Within PBEsol on r2SCAN+rVV10 geometries, a free-standing Hf0.5Zr0.5O2 slab (parent phase: polar orthorhombic Pca21, orientation: (100), cation layers: 6) (polar axis c, Hf and Zr in alternate planes, 1×2 cell, bare, doped with 1 Ge for Hf per 51 Å² cell, dopants in the middle layers) (remark: not checked against measurements; includes the doped film's leaving its phase) is found to have a solution energy (rutile GeO2 consumed, monoclinic HfO2 formed) of -0.038 eV per Ge.